DFT results

Formula, Space group, Theory, Remark, Mixing enthalpy with respect to Imm2 NaLi2Se9 and Imm2 NaLi2S9 [meV atom⁻¹]
orthorhombic NaLi2Se8S, "Imm2, #44", DFT-PBEsol, doubtful: the cell and its end members may not have kept one structure, 16.25